Simulation summary

Q: What does DFT (PBE) give for RuNiCo2 (R3m)?
A: The energy of formation is 0.13 eV/atom.

Task: estimate the DFT (PBEsol) result for PtTiSi2 (Pmn2_1).
Answer: energy of formation -0.66 eV/atom